At the rSCAN level, CaTi2Ir2 (I4/mmm) shows a D(E) averaged from about 0.2 eV below to about 0.2 eV above E_F of 0.782 states/eV per atom.
At the r2SCAN meta-GGA level, KTaF6 (Fm-3m) shows a V/N of 23.6 Å³/atom.
According to AM05, Al5Rh2Ru3 (P2/m) has a V/N of 13.1 Å³/atom.
At the r2SCAN+D3(BJ) level, arsenic(III) selenide (C2/m) (-1.5% uniaxial strain along [010]) shows a distance from As to its farthest first-shell neighbor of 2.852 Å and a mean transverse strain ε_trans of 0.588 %.
At the r2SCAN meta-GGA level, NbTi3C2N2 (P4mm) shows a V/N of 10.1 Å³/atom.
According to r2SCAN meta-GGA, Ca5As8 (C2/m) (remark: doubtful) has a static dielectric constant κ of 17.6.
At the PET-MAD-S 1.6 (machine-learned potential) level, InPdNb3Hf (P1) shows a wavenumber of the lowest-lying optical phonon at the Brillouin zone centre (negative if imaginary) of 54.97 1/cm.
According to PBEsol+SOC, chi-Co3W (-2% biaxial strain in the (0001) plane) has a calculated band-gap energy of 0.00 eV.